[PBEsol] CaNb2O6 in P42/mnm: average electron effective mass = 1.26 mₑ
[PBE] O6 Pb1 Sn1 Ti1 Zr1 in Pmm2, no. 25 (remark: doubtful): average electron effective mass = 0.98 mₑ
[r²SCAN] Cl6 In1 K1 Li1 Rb1 in F-43m, no. 216: average electron effective mass = 0.55 mₑ
[mBJ] Cd2 Mg1 S4 Zn1 in P3m1, no. 156, +2% uniaxial strain along [1-100]: average electron effective mass = 0.29 mₑ
[PBE] Sn2LaTaO6 in R-3: average electron effective mass = 0.46 mₑ
[PBE] Ge1 S3 Se1 Si1 in P1, no. 1: average electron effective mass = 0.88 mₑ
[PBE] tausonite (SrTiO3): average electron effective mass = 0.59 mₑ; vs measured: electron mass = 1.3 m_e (density-of-states, degenerate n-type, Schottky barrier tunnelling)
[PBE] CdMnS2 in Cm, +2.4% uniaxial strain along [100]: average electron effective mass = 0.24 mₑ
[PBE] Al1 Ga2 Lu1 Se6 in R3, no. 146 (remark: doubtful: the gap is so narrow that the bands may be inverted): average electron effective mass = 0.05 mₑ
[mBJ] Ga3 O6 Sc1 in Cm, no. 8, +3% biaxial strain in the (001) plane, other dimensions held: average electron effective mass = 0.40 mₑ
[PBEsol] Mg5ZnO6 in P31m: average electron effective mass = 0.31 mₑ
[PBE] Cd1 O6 Sn2 Zn1 in R3, no. 146: average electron effective mass = 0.18 mₑ
[rev-vdW-DF2] Ga3 In1 S1 Se3 in P3m1, no. 156, at 6 GPa (remark: doubtful): average electron effective mass = 0.11 mₑ
[GFN1-xTB (tight binding)] B3 N2 P1 in Imm2, no. 44, -1.6% uniaxial strain along [100]: average electron effective mass = 0.65 mₑ
[PBE+D3(BJ)] TaVSe5 in Pm (remark: doubtful: the gap is so narrow that the bands may be inverted): average electron effective mass = 1.41 mₑ
[PBEsol] ZnSiO3 in Cm, +1% biaxial strain in the (001) plane: average electron effective mass = 0.31 mₑ
[PBE] Bi1 In1 Sb4 Se6 Te3, free-standing 2D crystal (remark: doubtful): average electron effective mass = 0.63 mₑ
[PBE+D3] CuAu-ordered GaP0.5As0.5 in P-4m2, no. 115, +1.6% biaxial strain in the (001) plane, other dimensions held: average electron effective mass = 0.04 mₑ
[PBE+D3(BJ)] Ag1 Bi1 Br5 Cs2 I1 in I4mm, no. 107, at 6 GPa: average electron effective mass = 0.26 mₑ
[WC] dolomite-type MgCdC2O6 in R-3 (remark: doubtful): average electron effective mass = 0.91 mₑ
[PBEsol] LuScAl2O6 in P4/mmm, on the lattice of LuYAl2O6: average electron effective mass = 0.70 mₑ
[PBE+D3(BJ)] Hf3 S5 Se3 Zr1 in Pm, no. 6, +1.5% uniaxial strain along [100] (remark: doubtful): average electron effective mass = 0.48 mₑ
[PBE+D3(BJ)] Nb2O5 in P21/m, -2.4% uniaxial strain along [100] (remark: doubtful): average electron effective mass = 1.06 mₑ; vs measured: unstrained Nb2O5 (phase not stated): electron mass = 3 m_e (density-of-states)
[PBEsol] Ba1 O6 Sr1 Zr2 in Cm, no. 8, on the lattice of BaSrTi2O6: average electron effective mass = 0.53 mₑ